Calculated properties

Crystal, Space group, Theory, Shortest distance from I to its first shell of neighbours [Å], Longest distance from I to its first shell of neighbours [Å]
AgCu5I6, Pm, PBE, 2.622, 2.826